Computed values

According to r2SCAN, an isolated W impurity in hexagonal Hf<sub>4</sub>AlN<sub>3</sub> (P6<sub>3</sub>/mmc, no. 194) has a solution energy of W of 1.50 eV, a solution energy of W referenced to its chemical potential at saturation of 1.53 eV and a change in crystal volume on incorporating a single tungsten impurity of 0.6 Å3.

At the r2SCAN level, a dilute W solute in Ti3Si (P63/mmc) shows a solution energy of W of 0.65 eV, a solution energy of W referenced to its chemical potential at saturation of 0.76 eV and a change in crystal volume on incorporating a single tungsten impurity of -0.7 Å3.

At the r2SCAN level, an isolated W impurity in orthorhombic GaNb<sub>4</sub>C<sub>2</sub> (Cmcm, no. 63) shows a solution energy of W of 0.51 eV, a solution energy of W referenced to its chemical potential at saturation of 0.51 eV and a change in crystal volume on incorporating a single tungsten impurity of -2.2 Å3.

At the r2SCAN level, an isolated W impurity in rhombohedral Zr<sub>2</sub>CN (R-3m, no. 166) shows a solution energy of W of 0.97 eV, a solution energy of W referenced to its chemical potential at saturation of 1.32 eV and a change in crystal volume on incorporating a single tungsten impurity of -4.7 Å3.